Calculated properties

Compound & Space group & Functional & Result \\
\hline
Ag1 F4 Fe1 & Pmna, orthorhombic & r2SCAN+U & density 4.91 g/cm³ \\
Ca1 Ga1 Pt2 Sn1 & P4/nmm, tetragonal & r²SCAN & colour CIELAB (L*) 82; colour CIELAB (a*) 2; colour CIELAB (b*) 13; colour CIELAB (C*) 13 \\
Cl6 K1 Li2 V1 & R-3, rhombohedral & r2SCAN+U+rVV10 & magnetic moment 0.20 μB per atom \\
O7 Sn1 V2 & Pa-3, cubic & r2SCAN shifted to the HSE06 gap & onset of direct absorption at 10 per μm 4.68 eV; direct absorption at 589 nm 0.00 per μm; efficiency of an ideal solar cell 0.5 μm thick by direct absorption 0.0 % \\
fluorite-type GdH2 & - & r²SCAN & bulk modulus 80 GPa \\
Au1 Cr1 Pd2 & P4/mmm, tetragonal & r²SCAN & volume 15.5 Å³ per atom \\
Ir1 Pt5 V2 & Amm2, orthorhombic & r²SCAN & magnetic moment 0.09 μB per atom \\
SrHg2In2 & I4/mmm & r²SCAN & shear modulus 16.7 GPa; Young's modulus 44.6 GPa; Poisson ratio 0.34; density 8.75 g/cm³; hydrostatic bulk modulus 43.9 GPa; universal anisotropy index 0.41 \\